Simulation summary

Task: estimate the the study of a molecule's splitting in DFT (r²SCAN, on a path from the gas that only a learned potential relaxed) result for a (110)-oriented surface of titanium silicide (Ti5Si4) in P41212, tetragonal (remark: on (110)).
Answer: E_a(H2(g) dissociative adsorption, r2SCAN) 0 eV

Task: estimate the r²SCAN+rVV10 result for Be3Zn4H4Te5 in P-4, tetragonal.
Answer: mass density 4.69 g/cc, energy relative to competing phases 41 meV atom⁻¹ and E_coh 2.84 eV/atom

Q: What does DFT-HSE06 give for Mg3Zn3Te3Se2S in P3m1?
A: The computed min. direct gap is 2.11 eV, the computed band gap including spin-orbit coupling is 1.80 eV, the mass density is 4.29 g/cc and the energy relative to competing phases is 27 meV atom⁻¹.

Task: estimate the r²SCAN+rVV10 result for Cs2AgVTeS3 in Cc.
Answer: volume 32.1 Å^3/atom

Q: What does DFT-r2SCAN give for TiPd5Au4 intermetallic in Cmmm, orthorhombic?
A: The mass density is 14.26 g/cc, the energy relative to competing phases is 13 meV atom⁻¹, the E_coh is 4.19 eV/atom and the DOS at E_F is 0.32 per eV per atom.

Q: What does the study of adsorption in HSE06+D4 (starting from r²SCAN's structures) give for a (12-30)-oriented surface of magnesium zinc oxide (Mg4Zn3O7) in P63, hexagonal (remark: at this coverage)?
A: The energy change on hydrogen adsorption using the HSE06 hybrid functional with Grimme's D4 dispersion is 0.51 eV.

Q: What does DFT-r2SCAN give for a (20-21)-oriented surface of BaNiCu4 intermetallic in P-6m2, hexagonal (spin polarization neglected)?
A: The γ_surf is 1.00 J/m².

Q: What does DFT-HSE06 give for silver copper tantalum selenide (AgCu2TaSe4) in P-42m, tetragonal?
A: The computed min. direct gap is 2.44 eV.